First-principles data

| Compound | Symmetry | System | Theory | Result |
|---|---|---|---|---|
| NTiVZr | P6̄m2, No. 187 | -3% biaxial strain in the (0001) plane, other dimensions held | PBEsol | average nearest-neighbor distance 2.281 Å; minimum distance from Zr to its nearest neighbors 2.213 Å; longest center-to-vertex distance in the Zr coordination polyhedron 2.213 Å |
| HfZrN2 | P-6m2 | +1.6% uniaxial strain along [1-100], other dimensions held | PBEsol | average nearest-neighbor distance 2.261 Å; minimum distance from N to its nearest neighbors 2.254 Å; longest center-to-vertex distance in the N coordination polyhedron 2.302 Å |
| NiPtSi₂ | Pmn2₁, No. 31 | -2.4% biaxial strain in the (001) plane, other dimensions held | LDA | average nearest-neighbor distance 2.302 Å; minimum distance from Si to its nearest neighbors 2.301 Å; longest center-to-vertex distance in the Si coordination polyhedron 2.648 Å |
| Ga3P2Sb | P2/m | on the lattice of Ga3As2Sb | r²SCAN | average nearest-neighbor distance 2.631 Å; mean distance d_avg of the 6 nearest atoms from the P site 2.695 Å |
| HfN₃RuZr | P2₁/m, No. 11 | on the lattice of HfZrNbN3 | PBE | average nearest-neighbor distance 2.146 Å; mean distance d_avg of the 6 nearest atoms from the Ru site 2.259 Å |
| In2GaAlO6 | Cm | +2% biaxial strain in the (001) plane, other dimensions held | r²SCAN | average nearest-neighbor distance 1.959 Å; minimum distance from In to its nearest neighbors 2.018 Å; longest center-to-vertex distance in the In coordination polyhedron 2.317 Å |
| LiZnSb | P4/nmm | +1.5% biaxial strain in the (100) plane, other dimensions held | r²SCAN | average nearest-neighbor distance 2.796 Å; minimum distance from Sb to its nearest neighbors 2.746 Å; longest center-to-vertex distance in the Sb coordination polyhedron 3.109 Å |
| ReSTe | F4̄3m, No. 216 | +1.5% biaxial strain in the (001) plane, other dimensions held | PBE | average nearest-neighbor distance 2.514 Å; minimum distance from Te to its nearest neighbors 2.846 Å; longest center-to-vertex distance in the Te coordination polyhedron 2.859 Å |